* NiIr4 (No. 139), along: 0 0 1: DFT-r2SCAN ideal tensile strength σ_ideal 44.4 GPa, tensile strain at maximum stress 24 %
* NaAgF4 (No. 12), along: 0 0 1: DFT-r2SCAN ideal tensile strength σ_ideal 5.0 GPa, tensile strain at maximum stress 20 %
* rocksalt NbN, along: 1 1 1: DFT-r2SCAN ideal tensile strength σ_ideal 101.6 GPa, tensile strain at maximum stress 52 %